At the DFT-r2SCAN level, Co4AlGa2Ge [Pmmm] shows a heat of formation of -0.23 eV atom⁻¹.
At the DFT-PBEsol level, Na2MgZnB2N4 [C222] shows an atomic volume of 14.4 A^3/atom.
According to HSEsol, CrB-type TaB (+0.8% (001) biaxial strain) has a minimum optical phonon frequency ω_min at the Γ point (imaginary modes negative) of 165.6 cm^-1.
At the evGW@r²SCAN level, 2H-WSe2 [P63/mmc] (+3% shear strain between [11-20] and [0001]) shows a theoretical bandgap energy of 1.52 eV. Experiment gives WSe2 (P63/mmc) a band gap of 1.2 eV (n-type).